1. V₂C (Pbcn, #60): r2SCAN net magnetic moment μ 0.00 Bohr magnetons per atom
2. Si₂Se (Cmcm, #63): r²SCAN+rVV10 net magnetic moment μ 0.00 Bohr magnetons per atom
3. Sr₂MnReO₆ (C2/m, #12): r²SCAN+U net magnetic moment μ 0.40 Bohr magnetons per atom [expt.: Sr2MnReO6 (double perovskite, P21/c): saturation moment per atom 0.28 μB (4.2 K, at 5 T)]
4. calcite-type InBO₃: r2SCAN net magnetic moment μ 0.00 Bohr magnetons per atom
5. Ti₂VO₄ (C2/m, #12): r²SCAN+U net magnetic moment μ 0.00 Bohr magnetons per atom
6. Cr₃Te₂S₂ (C2/m, #12): r2SCAN net magnetic moment μ 1.43 Bohr magnetons per atom
7. ilmenite-type ZnSnO₃ (R3̄, #148): r2SCAN net magnetic moment μ 0.00 Bohr magnetons per atom
8. Zn₂SiO₄-II: r2SCAN net magnetic moment μ 0.00 Bohr magnetons per atom
9. Ti₂SnO₆ (P2₁/c, #14): r2SCAN net magnetic moment μ 0.00 Bohr magnetons per atom
10. W₇Cr (Im3̄m, #229): OFR2 net magnetic moment μ 0.00 Bohr magnetons per atom
11. Ti₃InC₂ (P6₃/mmc, #194): r2SCAN net magnetic moment μ 0.00 Bohr magnetons per atom
12. PaCl₅ (C2/c, #15): optB86b-vdW net magnetic moment μ 0.00 Bohr magnetons per atom